Computed values

We ran r²SCAN+rVV10 on AgSn2Bi [#166] and found that its reflectance at a wavelength of 450 nm is 78 %, its reflectance at a wavelength of 550 nm is 85 %, its reflectance at a wavelength of 633 nm is 86 % and its reflectance at a wavelength of 650 nm is 86 %.
When YCoB2 [#62] is calculated with r²SCAN, the atomic volume is 11.5 A^3/atom.
When Sc2HfS4 [#65] is calculated with r²SCAN, the mean net atomic charge of Sc from Bader analysis is 1.73 e, the mean net atomic charge of Hf from Bader analysis is 2.05 e and the mean net atomic charge of S from Bader analysis is -1.38 e.
We ran r²SCAN on ScPd6Zn5 [#65] and found that its minimum Pd–Zn interatomic distance is 2.63 Å and its minimum Sc–Pd interatomic distance is 2.71 Å.
We ran r²SCAN on Hf3Zr3NbN8 [#166] and found that its real part of the dielectric function at 633 nm is -6.4 and its imaginary dielectric function ε_2(633 nm) is 2.1.
We ran r²SCAN on Ag6ZnGa8 [#148] and found that its perceptual lightness L* is 90, its a* coordinate in CIELAB color space is 0.00, its CIELAB b* is 0.00 and its CIE 1976 a,b chroma is 0.00.
When Rb2HoBiS4 [#10] is calculated with r²SCAN+rVV10, the formation energy is -1.56 eV atom⁻¹.
We ran HSE06 on NiIrSb [#129] and found that its calculated VBM–CBM gap is 0.00 eV.